## Sb2S3 [P21/m]
a learned potential, which relaxed it where DFT didn't results
relaxed volume (MLIP only): 26.49 Å^3/atom
formation energy ΔE_f predicted by a machine-learned interatomic potential (MLIP) for its own relaxed structure: -0.266 eV atom⁻¹
energy above hull (E_hull) from relaxation with only a machine learning interatomic potential: 48 meV per atom